DFT results

1. α-Al2O3 (R-3c), Cl–Ge defect pair (Cl_O–Ge_Al), charge -1, spin 1/2, about C1 symmetry, nucleus: Cl with 3 Al at 2.12 to 2.22 Å and 1 Ge at 2.65 Å, part of the defect, 2.65 Å from the atom with the most spin: r2SCAN on HSE06 geometries (remark: the sign means little, as η is near 1) ³⁵Cl quadrupole coupling constant 16.4 MHz